DFT results

- 180° ferroelectric domain wall lying in the (31-40) plane of wurtzite BN, an IDB* with a kink every 3½ cells, whose step moves those kinks: HSE06 on r²SCAN+rVV10 geometries (remark: not checked against measurements) wall energy 912.5 mJ/m², barrier for the whole wall to move one step 486.0 mJ/m²
- gas-phase dissociative ionization e⁻ + AlCl2(OPh) → AlCl2⁺ + OPh + 2 e⁻: r²SCAN-D4//ωB97X-D3(BJ) (remark: not checked against measurements) thermochemical threshold energy at 0 K 11.80 eV
- gas-phase conversion of GeCl4 to GeCl3SiCl3 via silylation by SiHCl3 with release of HCl: transition-state theory with Eckart tunneling on CCSD(T)//ωB97X-D3(BJ) (remark: not checked against measurements; its basis overbinds saddles with such heavy atoms, so the barrier is probably too low) log10 of the rate constant in cm³ molecule⁻¹ s⁻¹ (100 °C, high-pressure limit) -52.7, log10 of the rate constant in cm³ molecule⁻¹ s⁻¹ (200 °C, high-pressure limit) -44.7, log10 of the rate constant in cm³ molecule⁻¹ s⁻¹ (300 °C, high-pressure limit) -39.4, log10 of the rate constant in cm³ molecule⁻¹ s⁻¹ (400 °C, high-pressure limit) -35.6
- a 3-atom Mo cluster on Cu(100), lowest form found, unreacted with the surface: RPBE (remark: the same calculation in r2SCAN+rVV10 missed its lab check) binding energy per atom against isolated adatoms (positive if bound) 1.52 eV, energy to detach one atom as an isolated adatom 1.84 eV, energy per atom relative to the bulk metal 1.95 eV, binding energy per atom against free atoms (positive if bound) 3.70 eV
- CH2CH* → C2H2* + H* on Pt(111): rev-vdW-DF2 (remark: this method missed its lab check) activation barrier from the adsorbed reactant 0.77 eV
- BEt3 adsorbed on α-cristobalite SiO2(101) with 4.9 single silanols per nm², coverage 0.61 per nm², intact: rev-vdW-DF2//r²SCAN+rVV10 (remark: the same calculation in r2SCAN+rVV10 missed its lab check) adsorption energy (negative if bound) -0.46 eV
- adsorbed MoO2Cl2 on the clean (001) surface of C54-TiSi2, coverage 0.64 per nm², intact: r²SCAN+rVV10 (remark: not checked against measurements; partly dissociated, with a bond stretched by over 18%; the thin slab distorts; the surface is metastable, as it has a lower form; at best metastable, as a reacted form is lower in r2SCAN+rVV10) adsorption energy (negative if bound) -5.53 eV
- W(110)/a-Al2O3/W(110) stack with 6.2 extra O atoms per nm², model's only W atom bonded to seven W and three O in the electrode in a stack: PBEsol on r²SCAN geometries (remark: atoms' shifts narrowly missed their lab check; one small model of the interface; the stack has a lower, rebuilt form) initial-state W 4f binding-energy shift (relative to the mean line inside the electrode) 0.63 eV
- gaseous C2F6⁺, doublet, cation of: hexafluoroethane: ωB97X-D3(BJ) C-F bond length 1.277 Å, C-C distance 2.108 Å
- w-aluminum nitride, H_i–N_i center, charge -1, spin 1/2, about Cs symmetry, nucleus: Al with 5 N at 1.93 to 2.00 Å, 1.93 Å from the atom with the most spin: PBEsol on HSE06 geometries (remark: this charge is never the stable one) quadrupole coupling eQVzz/h of ²⁷Al -3.94 MHz, net spin on the atom (in its Voronoi cell) 0.016 electrons
- reaction Mo(C6H6)* → Mo(cyclo[CCHCHCHCHCH])* + H* on Si-terminated tetragonal MoSi2(112) precovered with 9.7 Si per nm², 1.24 nm² cell: r²SCAN+rVV10//rev-vdW-DF2 (remark: the same calculation in rev-vdW-DF2 missed its lab check on clean surfaces' barriers; the layer has a lower arrangement that the search missed; the barrier may be far too high, as the path may not begin at the reactant's lowest pose; the surface itself rearranges; counts from the reactant's rearranged layer; the top may be too high, as its layer is in a higher form than the reactant's; the barrier may be too low, as DFT didn't follow the whole path; it binds differently on the clean surface) energy of the transition state less that on the clean surface, both relative to the gas 0.55 eV
- amorphous InGaZnO4, O atom (bonded to 2 In and 1 Ga; 3.45 Å from the defect) at an O vacancy holding one H (charge -1; as H on metal; the missing O was bonded to 2 In and 1 Zn; nearest metals In at 1.9 Å, Zn at 2.2 Å, In at 2.2 Å, Ga at 3.3 Å and Ga at 3.6 Å): r2SCAN meta-GGA (remark: not checked against measurements; a learned potential made the glass; it may ionize in a larger cell; metals trap two of the electrons, and in HSE06 such forms are almost never as stable as charge +1; includes a lasting rearrangement of the glass; without the cell's charged background, about 0.2 eV higher per unit of positive charge; with the core hole its sign may differ) initial-state O 1s binding-energy shift (relative to its element's mean in the defect-free film) -0.28 eV, initial-state O 1s binding-energy shift (relative to the same atom without the defect) 0.21 eV